Calculated properties

compound & space group & system & theory & density of states within about 0.4 eV of the Fermi level [states/eV per atom] \\
\hline
SnPtSe4 & P-3m1 & Sb substituting for Sn, 1 in 4 & r²SCAN & 0.225 \\